Calculated properties

Formula & System & Functional & Remark & Energy relative to the antipolar Pbca film [meV per formula unit] \\
\hline
tetragonal (P42/nmc) ZrO2:Ga with Ga at a cation-site fraction of 6.25% and compensating V_O at an O-site fraction of 1.56% & clamped to the polar phase's (111) plane at -3% biaxial strain, in its own lowest orientation, one quasi-random Zr30Ga2O63 cell & r²SCAN & the same calculation in r2SCAN+rVV10 missed its lab check; the tetragonal cell has distorted in this method & -61.3 \\